Simulation summary

r2SCAN, with independent particles run on InCd11 in Amm2 finished: film's extinction coefficient k at 193 nm = 1.38, film's refractive index n at 193 nm = 0.14
r2SCAN, with independent particles run on ScHf4TaGe4 in P4/m finished: film's extinction coefficient k at 193 nm = 2.43, film's refractive index n at 193 nm = 2.15, thickness for an optical density of 3 at 193 nm = 43 nm
r2SCAN with the gap of HSE06, with independent particles run on VY3O6 in R-3 finished: film's extinction coefficient k at 193 nm = 0.20, film's refractive index n at 193 nm = 2.22
r2SCAN, with independent particles run on CoMnGe4 in I4/m finished: film's extinction coefficient k at 193 nm = 2.76, film's refractive index n at 193 nm = 1.13, thickness for an optical density of 3 at 193 nm = 40 nm
r2SCAN+rVV10, with independent particles run on BiLaSr in I4/mmm finished: film's extinction coefficient k at 193 nm = 1.84, film's refractive index n at 193 nm = 1.07, thickness for an optical density of 3 at 193 nm = 61 nm
r2SCAN, with independent particles run on NiVSi in Pnma finished: film's extinction coefficient k at 193 nm = 1.92, film's refractive index n at 193 nm = 1.89, thickness for an optical density of 3 at 193 nm = 55 nm
r2SCAN, with independent particles run on Nb7Fe6 in R-3m finished: film's extinction coefficient k at 193 nm = 2.55, film's refractive index n at 193 nm = 1.10
r2SCAN, with independent particles run on Mg5Au4Bi in P4/mmm finished: film's extinction coefficient k at 193 nm = 1.56, film's refractive index n at 193 nm = 0.96
r2SCAN with the gap of HSE06, with independent particles run on Bi2Te3 in R-3m finished: film's extinction coefficient k at 193 nm = 1.00, film's refractive index n at 193 nm = 1.30
r2SCAN+U with the gap of HSE06, with independent particles run on La2NiTiO6 in P21/c finished: film's extinction coefficient k at 193 nm = 1.04, film's refractive index n at 193 nm = 2.52
r2SCAN, with independent particles run on Ho2Mg3Ni2 in Cmmm finished: film's extinction coefficient k at 193 nm = 1.49, film's refractive index n at 193 nm = 0.70, thickness for an optical density of 3 at 193 nm = 78 nm
r2SCAN, with independent particles run on Sn4Cu8Ca3 in P63mc finished: film's extinction coefficient k at 193 nm = 1.85, film's refractive index n at 193 nm = 1.17
r2SCAN with the gap of HSE06, with independent particles run on Sc2GeTe4 in C2/m finished: film's extinction coefficient k at 193 nm = 1.66, film's refractive index n at 193 nm = 1.14
r2SCAN, with independent particles run on In2Ti2N in R-3m finished: film's extinction coefficient k at 193 nm = 2.04, film's refractive index n at 193 nm = 1.19
r2SCAN, with independent particles run on Tl7Hg2 in P-3m1 finished: film's extinction coefficient k at 193 nm = 1.52, film's refractive index n at 193 nm = 0.61, thickness for an optical density of 3 at 193 nm = 77 nm
r2SCAN+U with the gap of HSE06, with independent particles run on Mn3Cd2O8 in C2/m finished: film's extinction coefficient k at 193 nm = 1.58, film's refractive index n at 193 nm = 2.03
r2SCAN with the gap of HSE06, with independent particles run on AlZnSbTe in P3m1 finished: film's extinction coefficient k at 193 nm = 2.51, film's refractive index n at 193 nm = 1.38
r2SCAN, with independent particles run on ordered W0.5Mo0.5 in Fd-3m finished: film's extinction coefficient k at 193 nm = 3.34, film's refractive index n at 193 nm = 1.19, thickness for an optical density of 3 at 193 nm = 32 nm
r2SCAN, with independent particles run on Ag2Au3Zn3 in P4mm finished: film's extinction coefficient k at 193 nm = 1.23, film's refractive index n at 193 nm = 1.26
r2SCAN+rVV10, with independent particles run on In4Se in I4/m finished: film's extinction coefficient k at 193 nm = 1.94, film's refractive index n at 193 nm = 0.48, thickness for an optical density of 3 at 193 nm = 61 nm
r2SCAN, with independent particles run on Pt2Fe in I4/mmm finished: film's extinction coefficient k at 193 nm = 1.59, film's refractive index n at 193 nm = 1.41
r2SCAN, with independent particles run on Au7Cu3 in P4/mmm finished: film's extinction coefficient k at 193 nm = 1.43, film's refractive index n at 193 nm = 1.52
r2SCAN, with independent particles run on Ni in Fm-3m finished: film's extinction coefficient k at 193 nm = 2.22, film's refractive index n at 193 nm = 1.35
r2SCAN+D4, with independent particles run on CdI2-type HfTe2 finished: film's extinction coefficient k at 193 nm = 1.93, film's refractive index n at 193 nm = 1.86